Within r2SCAN+rVV10, SiH3(NiPr2) adsorbed on fluorinated monoclinic HfO2(-111), with 18.3 F per nm² (coverage 0.76 per nm², intact) (remark: the surface is metastable, as it has a lower form; a bond of the surface opens) is found to have a shortest bond from adsorbate H to surface Hf of 2.15 Å, a largest change in Si-H bond length on adsorption of 0.063 Å, a largest change in Si-N bond length on adsorption of -0.030 Å and a largest change in C-N bond length on adsorption of 0.011 Å.